DFT results

Task: estimate the r2SCAN result for InB4N5 (Imm2) (at 1.5 GPa).
Answer: computed band gap 2.33 eV